Relaxed structures from a DFT study of an Al vacancy near the interface of SiO2 on the polar faces of Al0.25Ga0.75N

They can include metastable forms and reference structures, such as a clean host or a free molecule. Learned potentials proposed many of the starting structures, and made any amorphous part.

A periodic cell (Al19Ga59H6N75O73Si33, charge -3), relaxed in r2SCAN:
265
Lattice="11.4786 0 0 -0.4415 11.4701 0 0.8757 -0.6175 24.9292" pbc="T T T"
N 2.272 8.829 0.399
N 8.503 7.17 0.465
N 4.633 11.075 0.54
N 9.407 4.144 0.652
N 6.249 4.887 0.699
N 3.287 5.709 0.679
N 0.158 6.435 0.687
N 5.416 7.93 0.671
N 7.229 1.905 0.848
N 1.038 3.382 0.844
N 10.75 9.562 0.832
N 7.783 10.342 0.791
N 1.881 0.397 0.854
N 10.377 1.125 0.917
N 4.135 2.695 0.944
Ga 8.028 5.404 1.235
Ga 10.286 7.706 1.241
Ga 4.097 9.305 1.248
Ga 6.793 0.081 1.338
Ga 3.757 0.839 1.323
Ga 11.155 4.689 1.333
Ga 1.93 7.026 1.252
Al 1.053 10.046 1.305
Ga 9.012 2.387 1.403
Ga 2.797 3.982 1.436
Al 5.019 6.174 1.421
Ga 7.197 8.514 1.362
Al 9.473 10.844 1.441
Al 0.599 1.644 1.462
Ga 5.913 3.181 1.5
N 3.908 9.411 3.104
N 8.049 5.42 3.213
N 4.957 5.963 3.209
N 1.974 7.003 3.229
N 10.319 7.689 3.208
N 7.364 8.523 3.204
N 1.035 9.982 3.209
N 6.778 0.079 3.278
N 3.716 0.9 3.284
N 0.625 1.632 3.321
N 8.984 2.395 3.345
N 11.167 4.675 3.279
N 9.451 10.821 3.304
N 5.937 3.156 3.406
N 2.764 3.979 3.361
Ga 8.506 7.214 3.841
Al 2.386 8.766 3.829
Ga 10.745 9.488 3.849
Ga 1.96 0.31 3.859
Ga 10.33 1.115 3.925
Ga 4.125 2.679 3.926
Ga 1.023 3.419 3.939
Ga 9.386 4.205 3.913
Al 6.306 4.968 3.872
Al 3.294 5.746 3.862
Ga 0.191 6.47 3.857
Ga 7.65 10.236 3.872
Ga 4.562 10.988 3.856
Ga 7.215 1.84 3.954
N 1.939 0.332 5.822
N 6.357 4.928 5.787
N 3.208 5.736 5.785
N 8.556 7.208 5.815
N 2.383 8.729 5.78
N 10.759 9.503 5.815
N 7.631 10.32 5.848
N 4.599 11.018 5.85
N 10.321 1.108 5.87
N 7.2 1.818 5.905
N 4.117 2.653 5.886
N 0.988 3.431 5.881
N 9.446 4.202 5.872
N 0.199 6.436 5.851
Ga 8.981 2.39 6.448
Ga 2.776 3.954 6.441
Al 11.184 4.689 6.444
Ga 5.002 6.161 6.379
Al 1.939 6.979 6.405
Ga 10.311 7.723 6.442
N 5.418 8.003 6.36
Ga 7.25 8.505 6.392
Al 4.1 9.285 6.385
Ga 1.049 10.017 6.428
Ga 9.423 10.777 6.438
Al 6.761 0.066 6.463
Ga 3.707 0.839 6.455
Ga 0.618 1.613 6.46
Ga 5.909 3.169 6.476
Ga 8.079 5.456 6.504
N 11.181 4.663 8.339
N 1.941 6.961 8.328
Al 5.441 7.985 8.338
N 4.1 9.309 8.343
N 6.755 0.093 8.378
N 3.666 0.892 8.435
N 0.644 1.575 8.415
N 8.975 2.383 8.381
N 2.804 3.916 8.392
N 10.285 7.756 8.406
N 7.233 8.494 8.425
N 1.052 10.089 8.413
N 9.433 10.773 8.393
N 5.872 3.212 8.45
N 8.033 5.442 8.476
N 5.049 6.155 8.465
Al 4.115 2.678 8.93
Ga 0.129 6.459 8.929
Ga 2.377 8.765 8.926
Al 1.948 0.36 9.019
Ga 10.308 1.103 8.964
Ga 7.204 1.893 9.017
Ga 1.034 3.389 9.024
Ga 9.41 4.167 9.013
Ga 3.293 5.681 9.036
Ga 10.772 9.528 9.046
Ga 7.648 10.265 9.006
Ga 4.554 11.038 9.031
Al 6.313 4.949 9.142
Ga 8.513 7.241 9.119
N 4.082 2.722 10.782
N 10.296 1.117 10.884
N 9.432 4.104 10.935
N 0.16 6.483 10.865
N 2.364 8.687 10.868
N 7.674 10.275 10.936
N 1.967 0.379 10.983
N 7.255 1.904 10.98
N 0.991 3.306 10.977
N 3.209 5.712 11.039
N 4.525 11.018 11.033
N 6.312 4.931 11.12
N 8.532 7.244 11.072
N 10.822 9.571 11.066
Al 1.888 6.949 11.164
Ga 3.776 0.98 11.438
Ga 6.783 0.101 11.534
Ga 11.201 4.673 11.507
N 5.327 8.088 11.548
Ga 9.419 10.816 11.476
Al 0.547 1.544 11.552
Al 9.015 2.369 11.555
Ga 5.822 3.085 11.576
Ga 1.175 10.036 11.561
Ga 2.749 3.893 11.656
Ga 8.155 5.409 11.663
Ga 10.327 7.738 11.733
Al 3.965 9.308 11.696
Ga 7.173 8.523 11.752
Ga 4.979 6.242 11.866
O 5.113 2.015 13.05
O 2.622 9.757 13.133
O 11.73 1.019 13.197
H 2.755 3.756 13.179
H 10.597 7.843 13.241
O 6.965 -0.075 13.31
O 9.315 2.169 13.258
O 11.386 5.114 13.265
O 8.689 5.251 13.395
O 7.673 8.937 13.498
O 4.933 5.863 13.7
O 9.111 11.085 13.812
Si 10.305 1.117 13.964
Si 7.548 10.424 14.064
Si 10.085 5.241 14.186
Si 5.231 2.301 14.644
O 3.318 7.702 14.629
Si 3.004 9.279 14.671
O 6.427 3.417 14.796
O 4.375 10.078 14.912
Si 4.124 6.334 14.995
O 3.765 2.773 15.156
O 10.099 6.565 15.171
O 10.169 4.038 15.268
O 2.93 5.274 15.352
O 10.626 1.488 15.511
O 5.611 1.04 15.578
O 6.921 10.485 15.58
O 1.166 3.23 15.724
O 1.893 9.521 15.829
Si 5.375 10.934 15.846
Si 2.695 3.756 15.855
O 7.756 5.603 15.911
Si 11.074 2.97 16.034
Si 7.142 4.084 16.086
Si 8.957 6.678 16.288
O 5.037 6.582 16.367
O 8.636 8.272 16.533
O 10.921 9.661 16.643
O 8.156 3.022 16.769
O 5.943 4.271 17.168
Si 0.968 9.385 17.161
O 4.887 10.576 17.343
O 3.003 3.736 17.425
Si 9.475 9.404 17.352
O 10.639 3.067 17.609
O 8.624 10.762 17.633
Si 5.592 5.765 17.685
O 9.475 6.183 17.745
O 1.056 7.927 17.909
Si 9.083 2.976 18.106
O 1.439 10.535 18.225
O 6.924 6.288 18.505
Si 3.135 4.595 18.765
O 4.397 5.619 18.753
O 9.878 8.917 18.846
Si 5.368 -0.452 18.898
O 8.887 1.595 18.901
O 1.83 5.534 18.944
Si 8.44 5.797 18.935
Si 8.475 0.041 18.971
O 4.486 0.902 19.091
O 8.594 4.182 19.089
O 6.899 -0.063 19.16
Si 1.381 7.056 19.27
Si 1.687 -0.374 19.751
O 3.379 3.434 19.846
O 4.44 9.732 19.776
O 2.107 1.173 19.951
O 2.614 7.808 19.985
Si 3.59 1.85 20.084
O 11.181 10.897 20.145
Si 9.965 9.843 20.188
O 8.911 6.532 20.282
O 11.579 6.859 20.256
O 8.654 10.768 20.271
Si 3.27 9.097 20.721
O 2.132 10.248 20.791
Si 10.206 7.12 21.074
O 10.111 8.721 21.311
O 4.362 1.872 21.485
O 5.777 -0.284 22.072
O 3.637 8.637 22.226
Si 5.262 1.137 22.595
O 10.108 6.448 22.557
O 6.165 8.623 23.123
O 5.346 4.156 23.199
O 11.484 4.28 23.245
O 1.535 7.313 23.19
O 6.469 1.921 23.332
O 10.242 1.911 23.329
O 8.785 4.058 23.313
O 2.763 4.722 23.281
O 7.419 6.259 23.381
O 8.219 -0.571 23.477
O 1.563 0.877 23.478
O 4.707 6.59 23.497
O 8.771 8.341 23.512
Ga 6.032 10.357 23.528
Si 2.679 8.374 23.552
O 2.01 9.874 23.611
O 10.348 10.362 23.557
O 4.129 0.662 23.719
Ga 7.023 3.716 23.726
Ga 1.198 5.57 23.679
Si 8.965 6.761 23.687
Si 10.217 3.452 23.767
Si 4.213 5.067 23.826
Si 6.161 7.235 23.845
Ga 11.298 0.589 23.885
Si 2.724 -0.061 24.032
Si 8.876 9.868 23.969
H 1.943 2.747 24.749
H 11.568 9.032 24.741
H 8.068 1.263 24.752
H 5.094 2.126 24.862

A periodic cell (Al19Ga59H6N75O73Si33, charge -2, net moment 1 μB), relaxed in r2SCAN:
265
Lattice="11.4786 0 0 -0.4415 11.4701 0 0.8757 -0.6175 24.9292" pbc="T T T"
N 8.497 7.192 0.504
N 2.288 8.842 0.463
N 6.441 4.674 0.603
N 5.485 8.171 0.618
N 4.597 11.079 0.574
N 9.389 4.164 0.678
N 3.138 5.657 0.653
N 0.15 6.45 0.714
N 1.869 0.409 0.877
N 10.37 1.134 0.948
N 7.218 1.88 0.878
N 1.011 3.369 0.874
N 10.756 9.575 0.861
N 7.812 10.345 0.853
N 4.117 2.697 0.961
Ga 10.295 7.714 1.228
Ga 4.11 9.278 1.22
Ga 6.776 0.057 1.328
Ga 3.741 0.851 1.302
Ga 11.157 4.701 1.33
Ga 8.039 5.452 1.279
Ga 1.973 6.993 1.263
Ga 7.174 8.522 1.31
Al 1.06 10.053 1.297
Ga 9 2.4 1.4
Ga 2.794 4.018 1.425
Al 0.589 1.652 1.477
Ga 5.88 3.138 1.518
Al 9.486 10.859 1.457
N 10.271 7.722 3.224
N 4.101 9.234 3.242
N 1.1 9.982 3.221
N 6.77 0.084 3.301
N 3.724 0.858 3.293
N 0.622 1.639 3.343
N 11.163 4.688 3.292
N 8.033 5.449 3.252
N 1.966 7.011 3.275
N 7.165 8.495 3.273
N 9.446 10.798 3.332
N 8.97 2.406 3.356
N 5.908 3.201 3.425
N 2.798 3.992 3.378
N 5.014 6.209 3.561
Al 5.415 7.949 3.839
Ga 1.953 0.327 3.876
Ga 10.319 1.127 3.932
Ga 4.113 2.666 3.941
Ga 1.035 3.442 3.94
Ga 9.386 4.215 3.919
Al 6.293 4.996 3.927
Al 3.297 5.754 3.893
Ga 0.173 6.483 3.86
Ga 8.501 7.228 3.887
Al 2.39 8.747 3.879
Ga 10.781 9.496 3.863
Ga 7.652 10.268 3.91
Ga 4.568 11.011 3.908
Ga 7.202 1.869 3.959
N 1.937 0.34 5.835
N 3.194 5.744 5.848
N 5.425 8.064 5.808
N 2.401 8.737 5.829
N 10.772 9.512 5.824
N 10.316 1.113 5.877
N 7.193 1.83 5.91
N 4.114 2.649 5.899
N 0.988 3.439 5.887
N 9.446 4.211 5.88
N 6.359 4.938 5.856
N 0.176 6.451 5.862
N 8.52 7.244 5.859
N 7.626 10.313 5.886
N 4.595 11.016 5.896
Ga 8.976 2.4 6.449
Al 11.183 4.695 6.447
Ga 5.01 6.246 6.391
Al 1.918 6.978 6.423
Ga 10.298 7.738 6.447
Al 4.144 9.26 6.447
Ga 1.057 10.028 6.444
Ga 9.428 10.781 6.441
Al 6.764 0.084 6.477
Ga 3.701 0.844 6.471
Ga 0.614 1.624 6.463
Ga 5.901 3.179 6.489
Ga 2.775 3.959 6.451
Ga 8.085 5.459 6.52
Ga 7.171 8.508 6.491
N 11.182 4.663 8.344
N 1.921 6.963 8.346
N 6.76 0.105 8.387
N 3.669 0.883 8.445
N 0.647 1.577 8.421
N 8.975 2.384 8.382
N 2.808 3.91 8.402
N 10.274 7.769 8.411
N 4.176 9.235 8.376
N 1.063 10.095 8.425
N 9.437 10.768 8.393
N 5.864 3.217 8.46
N 8.043 5.443 8.488
N 5.065 6.244 8.483
N 7.139 8.48 8.476
Al 4.116 2.673 8.939
Ga 0.11 6.46 8.934
Ga 2.381 8.764 8.904
Al 1.952 0.368 9.034
Ga 10.308 1.105 8.963
Ga 7.207 1.907 9.021
Ga 1.033 3.39 9.031
Ga 9.416 4.163 9.019
Ga 3.29 5.682 8.999
Ga 7.655 10.278 8.995
Ga 4.561 11.04 9.018
Al 6.315 4.954 9.113
Ga 8.514 7.239 9.103
Al 5.421 7.996 9.127
Ga 10.776 9.532 9.056
N 4.084 2.72 10.785
N 10.3 1.118 10.879
N 9.435 4.098 10.939
N 0.15 6.484 10.868
N 2.36 8.688 10.85
N 7.689 10.288 10.924
N 1.981 0.383 10.996
N 7.257 1.91 10.98
N 0.993 3.305 10.988
N 3.208 5.716 11.012
N 4.532 11.018 11.024
N 6.316 4.928 11.096
Al 1.88 6.948 11.136
N 8.537 7.24 11.055
N 5.343 8.075 11.148
N 10.823 9.57 11.071
Ga 6.791 0.112 11.524
Ga 3.793 0.989 11.478
Ga 11.201 4.67 11.517
Ga 9.433 10.826 11.501
Al 0.548 1.538 11.559
Al 9.019 2.364 11.558
Ga 5.821 3.08 11.572
Ga 2.75 3.892 11.649
Ga 1.171 10.042 11.55
Ga 8.159 5.403 11.657
Ga 10.332 7.734 11.74
Ga 7.215 8.535 11.684
Al 3.943 9.327 11.652
Ga 4.974 6.211 11.787
O 5.091 1.988 13.043
O 2.687 9.732 13.113
O 11.714 0.958 13.183
H 2.8 3.786 13.17
O 6.949 -0.064 13.299
O 9.306 2.126 13.256
O 11.385 5.125 13.264
H 10.543 7.853 13.254
O 8.688 5.254 13.383
O 7.523 8.912 13.459
O 4.993 6.035 13.626
O 9.09 11.032 13.77
Si 10.295 1.074 13.961
Si 7.507 10.407 14.044
Si 10.08 5.231 14.186
Si 5.218 2.273 14.647
O 3.292 7.696 14.646
Si 3.011 9.276 14.684
O 6.391 3.417 14.785
O 4.391 10.057 14.923
Si 4.154 6.352 14.963
O 3.742 2.712 15.155
O 10.154 4 15.231
O 3.005 5.228 15.244
O 10.099 6.545 15.176
O 10.632 1.457 15.498
O 5.625 1.021 15.577
O 6.924 10.469 15.568
O 1.16 3.237 15.684
Si 2.697 3.747 15.823
O 1.882 9.536 15.816
O 7.76 5.581 15.903
Si 5.382 10.918 15.867
Si 11.072 2.951 16.012
Si 7.132 4.067 16.08
O 5.061 6.569 16.334
Si 8.955 6.662 16.294
O 8.636 8.259 16.522
O 10.917 9.651 16.647
O 8.145 2.997 16.748
O 5.937 4.26 17.164
Si 0.966 9.382 17.165
O 2.98 3.786 17.391
Si 9.469 9.389 17.356
O 4.901 10.557 17.357
O 10.634 3.057 17.581
O 8.609 10.742 17.632
Si 5.595 5.76 17.674
O 9.476 6.173 17.748
O 1.06 7.922 17.909
Si 9.079 2.96 18.087
O 1.442 10.528 18.226
O 6.928 6.279 18.492
O 4.388 5.637 18.728
Si 3.131 4.606 18.756
O 9.868 8.902 18.85
Si 5.369 -0.463 18.915
O 8.893 1.581 18.884
Si 8.439 5.782 18.936
Si 8.473 0.031 18.972
O 1.825 5.536 18.963
O 4.479 0.886 19.088
O 8.586 4.165 19.067
O 6.898 -0.061 19.171
Si 1.376 7.059 19.284
Si 1.687 -0.379 19.755
O 3.399 3.422 19.804
O 4.444 9.721 19.788
O 2.095 1.174 19.94
O 2.603 7.817 19.998
Si 3.584 1.841 20.076
O 11.184 10.871 20.149
Si 9.958 9.829 20.193
O 8.912 6.502 20.29
O 11.571 6.868 20.269
O 8.656 10.767 20.273
Si 3.27 9.099 20.737
O 2.142 10.262 20.802
Si 10.194 7.111 21.088
O 10.079 8.711 21.323
O 4.34 1.852 21.485
O 5.755 -0.301 22.089
O 3.63 8.639 22.242
Si 5.25 1.128 22.597
O 10.095 6.449 22.578
O 6.182 8.577 22.978
O 5.34 4.197 23.205
O 2.789 4.783 23.158
O 6.462 1.927 23.301
O 8.8 4.069 23.268
O 11.499 4.28 23.292
O 1.527 7.336 23.265
O 10.224 1.913 23.383
O 7.41 6.242 23.432
O 1.554 0.865 23.486
Ga 6.011 10.273 23.501
Ga 7.016 3.724 23.62
O 4.686 6.635 23.582
O 8.774 8.34 23.559
Si 2.709 8.362 23.583
O 10.332 10.369 23.59
O 7.739 10.879 23.571
O 4.124 0.673 23.741
Ga 1.245 5.56 23.693
Si 8.948 6.754 23.703
O 2.034 9.866 23.662
Si 10.213 3.466 23.781
Ga 11.295 0.594 23.905
Si 4.199 5.092 23.87
Si 6.162 7.267 23.878
Si 2.722 -0.058 24.047
Si 8.872 9.863 24.016
H 8.041 1.256 24.782
H 1.932 2.742 24.779
H 11.581 9.047 24.768
H 5.081 2.145 24.878

A periodic cell (Al19Ga59H6N75O73Si33, charge -2, net moment 1 μB), relaxed in r2SCAN:
265
Lattice="11.4786 0 0 -0.4415 11.4701 0 0.8757 -0.6175 24.9292" pbc="T T T"
N 2.279 8.83 0.397
N 8.499 7.172 0.463
N 4.634 11.077 0.532
N 9.404 4.146 0.651
N 6.246 4.888 0.698
N 3.285 5.708 0.675
N 0.157 6.434 0.682
N 5.415 7.931 0.667
N 1.881 0.399 0.848
N 7.229 1.905 0.844
N 1.036 3.382 0.836
N 10.75 9.557 0.828
N 7.788 10.342 0.79
N 10.379 1.127 0.91
N 4.137 2.698 0.935
Ga 4.093 9.302 1.132
Ga 8.027 5.404 1.234
Ga 1.924 7.013 1.246
Ga 10.285 7.702 1.235
Ga 6.801 0.083 1.328
Ga 3.753 0.848 1.292
Ga 11.152 4.687 1.329
Ga 7.21 8.517 1.346
Al 1.047 10.051 1.278
Ga 9.016 2.388 1.397
Ga 2.792 3.978 1.427
Al 5.014 6.166 1.411
Al 9.48 10.848 1.431
Al 0.598 1.646 1.454
Ga 5.915 3.181 1.494
N 3.881 9.442 3.067
N 8.044 5.426 3.212
N 4.949 5.988 3.208
N 1.972 6.988 3.228
N 10.313 7.694 3.204
N 7.341 8.535 3.199
N 1.085 9.976 3.19
N 6.793 0.082 3.273
N 3.725 0.864 3.266
N 0.631 1.628 3.314
N 8.988 2.395 3.34
N 11.168 4.671 3.274
N 9.472 10.816 3.297
N 5.934 3.162 3.4
N 2.771 3.961 3.353
Ga 8.493 7.219 3.848
Ga 1.958 0.316 3.867
Ga 10.335 1.117 3.927
Ga 4.131 2.669 3.927
Ga 1.024 3.416 3.942
Ga 9.385 4.207 3.915
Al 6.302 4.977 3.878
Al 3.29 5.726 3.872
Ga 0.175 6.46 3.865
Al 2.341 8.719 3.869
Ga 10.759 9.483 3.851
Ga 7.671 10.242 3.88
Ga 4.603 11.043 3.893
Ga 7.225 1.854 3.957
N 1.944 0.329 5.819
N 6.354 4.931 5.787
N 3.21 5.729 5.785
N 0.2 6.435 5.849
N 8.556 7.214 5.814
N 2.393 8.724 5.782
N 10.772 9.502 5.808
N 7.639 10.32 5.847
N 10.326 1.107 5.866
N 7.203 1.817 5.901
N 4.12 2.644 5.878
N 0.991 3.428 5.879
N 9.447 4.203 5.87
N 4.605 11.012 5.852
Ga 2.778 3.948 6.45
Ga 5.002 6.16 6.403
Al 1.94 6.966 6.419
N 5.417 8.006 6.362
Ga 7.253 8.507 6.412
Al 4.101 9.284 6.424
Ga 1.052 10.019 6.449
Ga 9.433 10.777 6.447
Al 6.774 0.067 6.477
Ga 3.707 0.84 6.472
Ga 0.62 1.612 6.471
Ga 8.986 2.39 6.455
Ga 5.911 3.169 6.482
Al 11.185 4.686 6.45
Ga 8.08 5.457 6.509
Ga 10.313 7.724 6.451
N 11.185 4.663 8.339
N 1.944 6.961 8.328
N 6.759 0.092 8.382
N 3.671 0.892 8.436
N 0.65 1.573 8.418
N 8.98 2.38 8.382
N 5.874 3.211 8.449
N 2.808 3.914 8.393
N 10.291 7.759 8.408
Al 5.444 7.986 8.367
N 7.237 8.497 8.43
N 4.1 9.312 8.357
N 1.058 10.089 8.419
N 9.44 10.771 8.393
N 8.036 5.443 8.475
N 5.049 6.154 8.469
Al 4.119 2.678 8.94
Ga 0.132 6.459 8.941
Ga 2.376 8.761 8.947
Al 1.955 0.361 9.04
Ga 10.312 1.1 8.977
Ga 7.209 1.894 9.026
Ga 1.036 3.388 9.033
Ga 9.414 4.167 9.018
Ga 3.292 5.68 9.05
Ga 7.657 10.267 9.02
Al 6.317 4.948 9.149
Ga 8.519 7.241 9.127
Ga 10.776 9.53 9.068
Ga 4.559 11.043 9.052
N 4.085 2.724 10.785
N 10.301 1.116 10.891
N 9.435 4.104 10.935
N 0.162 6.484 10.87
N 2.364 8.685 10.881
N 7.683 10.278 10.943
N 1.98 0.383 10.996
N 7.257 1.906 10.984
N 0.993 3.307 10.98
N 3.209 5.712 11.043
N 4.529 11.023 11.041
N 6.316 4.932 11.12
N 8.537 7.246 11.073
N 10.829 9.576 11.079
Al 1.887 6.948 11.192
Ga 6.79 0.102 11.541
Ga 3.791 0.991 11.479
Ga 11.202 4.673 11.515
N 5.33 8.088 11.522
Ga 9.424 10.818 11.513
Al 0.553 1.544 11.562
Al 9.02 2.37 11.56
Ga 5.823 3.087 11.582
Ga 1.183 10.042 11.59
Ga 2.75 3.894 11.663
Ga 8.158 5.41 11.667
Ga 10.33 7.74 11.745
Al 3.97 9.309 11.698
Ga 7.176 8.524 11.752
Ga 4.983 6.244 11.867
O 5.092 1.998 13.046
O 2.615 9.772 13.134
O 11.733 1.013 13.202
H 2.756 3.751 13.183
O 6.967 -0.071 13.315
O 9.319 2.167 13.26
O 11.391 5.118 13.268
H 10.6 7.845 13.251
O 8.695 5.251 13.393
O 7.667 8.935 13.498
O 4.933 5.865 13.694
O 9.114 11.08 13.793
Si 10.308 1.116 13.968
Si 7.546 10.422 14.067
Si 10.088 5.24 14.19
Si 5.22 2.294 14.644
O 3.308 7.7 14.602
Si 3.001 9.279 14.67
O 6.418 3.411 14.784
O 4.38 10.069 14.902
Si 4.117 6.336 14.987
O 3.756 2.77 15.154
O 10.1 6.563 15.174
O 10.165 4.031 15.263
O 2.927 5.272 15.344
O 10.623 1.482 15.515
O 5.604 1.034 15.575
O 6.92 10.484 15.582
O 1.16 3.228 15.723
O 1.899 9.519 15.833
Si 5.372 10.929 15.844
Si 2.688 3.756 15.853
O 7.751 5.604 15.902
Si 11.069 2.966 16.036
Si 7.133 4.085 16.073
Si 8.952 6.678 16.285
O 5.027 6.594 16.358
O 8.635 8.273 16.528
O 10.923 9.659 16.638
O 8.144 3.024 16.762
O 5.93 4.279 17.151
Si 0.967 9.382 17.16
Si 9.476 9.403 17.346
O 4.872 10.574 17.337
O 2.995 3.739 17.423
O 10.629 3.068 17.608
O 8.629 10.763 17.628
Si 5.583 5.772 17.672
O 9.466 6.184 17.744
O 1.055 7.922 17.905
Si 9.071 2.978 18.1
O 1.435 10.528 18.231
O 6.915 6.292 18.497
O 4.389 5.628 18.744
Si 3.133 4.599 18.762
O 9.882 8.918 18.842
Si 5.365 -0.454 18.891
O 8.875 1.597 18.896
Si 8.427 5.796 18.928
Si 8.473 0.042 18.961
O 1.826 5.533 18.954
O 6.898 -0.073 19.148
O 4.488 0.901 19.102
O 8.579 4.182 19.085
Si 1.375 7.055 19.266
Si 1.683 -0.37 19.752
O 3.388 3.439 19.843
O 4.441 9.729 19.772
O 2.099 1.18 19.943
O 2.599 7.815 19.992
Si 3.583 1.854 20.079
Si 9.96 9.845 20.183
O 11.182 10.893 20.16
O 8.899 6.527 20.282
O 11.571 6.864 20.255
O 8.652 10.773 20.265
Si 3.265 9.105 20.71
O 2.14 10.266 20.798
Si 10.195 7.123 21.061
O 10.089 8.722 21.31
O 4.335 1.874 21.497
O 5.786 -0.271 22.052
O 3.636 8.648 22.222
Si 5.255 1.141 22.584
O 10.108 6.451 22.553
O 6.152 8.628 23.135
O 5.347 4.16 23.196
O 11.482 4.273 23.245
O 1.535 7.309 23.197
O 6.457 1.919 23.339
O 10.229 1.907 23.336
O 8.782 4.064 23.318
O 2.759 4.716 23.282
O 7.417 6.256 23.378
O 8.229 -0.565 23.482
O 1.564 0.88 23.471
O 4.702 6.591 23.497
O 8.756 8.339 23.517
Si 2.677 8.375 23.532
Ga 6.045 10.372 23.497
O 1.995 9.866 23.625
O 10.357 10.353 23.567
O 4.138 0.636 23.72
Ga 7.022 3.712 23.717
Ga 1.193 5.564 23.668
Si 8.966 6.758 23.677
Si 10.212 3.45 23.764
Si 4.21 5.065 23.818
Si 6.161 7.228 23.828
Ga 11.298 0.59 23.872
Si 2.72 -0.064 24.021
Si 8.883 9.865 23.965
H 8.072 1.265 24.748
H 1.939 2.75 24.741
H 11.567 9.029 24.737
H 5.104 2.133 24.852
